Simulation summary

Formula; Space group; Case; Theory; Calculated band gap Eg [eV]
Sr2WTiO6; C2/m; uniaxially strained by -1.6% along [100]; HSE06; 0.0